When In_Ga at the 180° (21-30) domain wall in wurtzite GaN (IDB*-type boundary kinked every 2½ cells, advancing by displacement of its kinks, defect in the 0 charge state, 87 Å² of wall per defect) is calculated with r2SCAN+rVV10 (remark: not checked against measurements), the barrier for the wall to step through the defect (easier direction) is 1.069 eV, the barrier for the wall to step through the defect (harder direction) is 1.075 eV, the highest overall climb for the wall to pass the defect (easier direction) is 1.288 eV, the highest overall climb for the wall to pass the defect (harder direction) is 1.297 eV and the barrier for the same area of wall without the defect is 1.138 eV.
We ran r2SCAN+rVV10 on one Bi atom on free-standing monolayer 1H-MoS2 with two S vacancies, one in each face and as close as they can be (where it lands) and found that its Bader charge of Bi is 0.33 e, its Hirshfeld moment of Bi is 0.27 μB, its net spin moment is 1 μB and its shortest Bi-Mo distance is 2.85 Å.